First-principles data

With scalar-relativistic r²SCAN, we obtain for a neutral Be atom interacting with a neutral Pb atom in vacuum (lowest electronic state found, spin-unrestricted) a twice the total spin projection (2S_z) at 0.15 Å of 0.00, a twice the total spin projection (2S_z) at 0.2 Å of 0.00, a twice the total spin projection (2S_z) at 0.25 Å of 0.00, a twice the total spin projection (2S_z) at 0.3 Å of 0.00, a twice the total spin projection (2S_z) at 0.35 Å of 0.00 and a twice the total spin projection (2S_z) at 0.4 Å of 0.00.
Calculations on the elementary step CHCHCHC* + * → CHCHC* + CH* on Pt(111) with rev-vdW-DF2 (remark: not checked against measurements) yield a reaction energy with each species adsorbed separately of -0.14 eV.
Calculations on a Zn–vacancy defect pair (Zn(Ga)–V(O)) in monoclinic InGaZnO4 (IGZO) (space group No. 10) (with its cations ordered, in its lowest form at each charge) with DD-r²SCAN (remark: not checked against measurements) yield a relaxation volume in charge state -1 with the Fermi level at the valence band maximum of -3.3 Å^3, a relaxation volume ΔV_rel of the -1 charge state, Fermi energy at the conduction band edge of -7.0 Å^3, a rate of change of the formation energy with equibiaxial tensile strain in (001), charge -1, Fermi level at the top of the valence band of 63 meV/% and a strain sensitivity of the charged-state formation energy at the VBM, q = -1, uniaxial tensile stress along [100], signed per unit tensile strain of 30 meV/%.
Calculations on the gas-phase dissociative ionization e⁻ + BCl(NMe2)2 → B(NMe2)2 + Cl⁺ + 2 e⁻ with PBE0-D3(BJ)//ωB97X-D3(BJ) (remark: not checked against measurements) yield a thermodynamic energy threshold E_thr at 0 K of 18.11 eV.
With r²SCAN on HSE06 geometries, we obtain for the N interstitial (N(i)) in alpha-aluminum oxide (charge +1, spin 1, about C1 symmetry, nucleus: Al with 5 O at 1.78 to 2.00 Å and 1 N at 1.90 Å, 1.9 Å from the atom with the most spin) (remark: a lower, rearranged state exists; the ground state is unsure; the sign means little, as η is near 1) a ²⁷Al C_Q of -6.49 MHz.
With r²SCAN ΔSCF on r²SCAN+rVV10 geometries, we obtain for an Al atom (bonded to 3 Cl, and to 2 Ru and Al of the surface) of intact adsorbed AlCl3 on clean (110) surface of RuAl (coverage 1.00 per nm²) (remark: its lab check passed, but had no case like this; at best metastable, as a reacted form is lower) an Al 2p3/2 core-level shift with respect to the substrate line of 2.31 eV, an initial-state component of the Al 2p3/2 binding energy shift with respect to the substrate line of 1.88 eV and a final-state (screening) contribution to the Al 2p3/2 binding energy shift from the substrate line of 0.43 eV.
With r²SCAN with HSE06 band edges, we obtain for Si at the O position (Si(O)) in m-hafnia (on the 4e site with 3 Hf + 1 O neighbours at a mean 2.19 Å, in the growth that favours it most, with chemical potentials relative to the elements of 0 eV for Si and -4.85 eV for O) (remark: not checked against measurements) a formation energy at the VBM for charge state -3 of 20.19 eV and a formation energy at the VBM for charge state -4 of 25.65 eV.
Calculations on the unimolecular decomposition of SeCl(SH)(g) to Se(SH)(g) and Cl(g) with CCSD(T)//ωB97X-D3(BJ) (remark: not checked against measurements) yield a bond dissociation energy (BDE) at 0 K of 2.35 eV.
With HISS, we obtain for interstitial H in non-crystalline In-Zn oxide of metal ratio In:Zn = 2:1 (remark: a learned potential made the glass; not checked against measurements; in r2SCAN it would probably ionise first at some sites; a larger cell would probably lower r2SCAN's barrier at some sites) a standard deviation of the easiest single hop's barrier height over sites, for H hopping from metal to metal in charge state -1 of 0.50 eV.
Calculations on V_O defect in the interface region of a-HfO2 on a-InGaZn4O7 (2.7 Å into the amorphous InGaZn4O7 from interface 1, at a site bonded to 1 Ga + 3 Zn) with r²SCAN (remark: one site in one model; one charge is only metastable; includes a wider rearrangement of the stack; not converged with the cell's size; a lower structure may be missing; the same calculation in HSE06 missed its lab check) yield a trap energy E_T − E_V for the +2/+1 transition, with respect to the a-InGaZn4O7 valence band of 2.58 eV.
Calculations on the reaction O-H* + SiH3(NMe2) → O-SiH3* + HNMe2 (first ligand exchange) on α-cristobalite SiO2(101) with 4.9 single silanols per nm² (1.63 nm² cell) with transition-state theory on rev-vdW-DF2//r²SCAN+rVV10 (remark: r2SCAN+rVV10 missed its lab check on barriers) yield a common logarithm of the rate coefficient in s⁻¹ for reaction from the adsorbed state at T = 300 °C of 8.3 and a common logarithm of the rate coefficient in s⁻¹ for reaction from the adsorbed state at T = 400 °C of 8.7.
Calculations on the decomposition of chemisorbed or physisorbed CH3C(CH2)NCCHN to surface-bound CH3C(CH)NCCHN and H on Co/Si-terminated CoSi(100) with rev-vdW-DF2 (remark: not checked against measurements) yield a reaction energy with each species adsorbed separately of 0.54 eV.